First-principles data

We ran LAK on r2SCAN geometries on an In atom (neighbours O at 2.05, 2.15, 2.16, 2.26, 2.26 and 2.29 Å; nearest metal Ga at 3.04 Å; 4.52 Å from the defect) at an O vacancy (charge +1; the missing O was bonded to 1 In, 1 Ga and 1 Zn; nearest metals Ga at 1.8 Å, In at 2.1 Å, Zn at 2.7 Å, Zn at 3.0 Å and Ga at 3.4 Å) in InGaZnO4 in the amorphous phase (remark: a learned potential made the glass; this form is never the stable one in HSE06) and found that its net s spin on the atom (in its PAW sphere) is 0.002 electrons, its net p spin on the atom (in its PAW sphere) is 0.000 electrons and its net d spin on the atom (in its PAW sphere) is 0.000 electrons.
When a Zn atom (neighbours O at 1.93, 1.95, 1.99 and 2.03 Å; nearest metal Zn at 2.75 Å; 4.84 Å from the defect) at an O vacancy (charge +1; the missing O was bonded to 4 Zn; nearest metals Zn at 1.9 Å, Zn at 2.0 Å, Zn at 2.8 Å, Zn at 2.9 Å and Zn at 3.2 Å) in a-In–Ga–Zn–O with cation ratio In:Ga:Zn = 1:3:6 is calculated with LAK on r2SCAN geometries (remark: a learned potential made the glass; this form is never the stable one in HSE06), the net s spin on the atom (in its PAW sphere) is 0.002 electrons, the net p spin on the atom (in its PAW sphere) is 0.002 electrons and the net d spin on the atom (in its PAW sphere) is 0.001 electrons.
When an In atom (neighbours O at 2.07, 2.10 and 2.14 Å; nearest metal Zn at 2.90 Å; 1.77 Å from the defect) with the most spin in its sphere at an O vacancy (charge +1; the missing O was bonded to 2 In and 2 Zn; nearest metals In at 1.8 Å, Zn at 2.3 Å, Zn at 2.6 Å, In at 2.6 Å and Zn at 3.3 Å) in amorphous In-Zn oxide (In:Zn = 2:1) is calculated with LAK on r2SCAN geometries (remark: a learned potential made the glass; it may ionize in a larger cell; this form is never the stable one in HSE06), the net s spin on the atom (in its PAW sphere) is 0.143 electrons, the net p spin on the atom (in its PAW sphere) is 0.089 electrons and the net d spin on the atom (in its PAW sphere) is 0.000 electrons.
We ran r2SCAN meta-GGA on an O atom (neighbours Ga at 1.85 Å (which has 3 O), In at 2.16 Å (4 O), In at 2.22 Å (5 O); 3.43 Å from the defect) at an O vacancy (charge +1; the missing O was bonded to 2 Ga and 1 Zn; nearest metals Zn at 1.8 Å, Ga at 1.8 Å, Ga at 2.9 Å, Ga at 3.2 Å and Ga at 3.2 Å) in a-In–Ga–Zn–O with cation ratio In:Ga:Zn = 1:2:1 (remark: a learned potential made the glass; this form is never the stable one in HSE06) and found that its net s spin on the atom (in its PAW sphere) is 0.004 electrons and its net p spin on the atom (in its PAW sphere) is 0.055 electrons.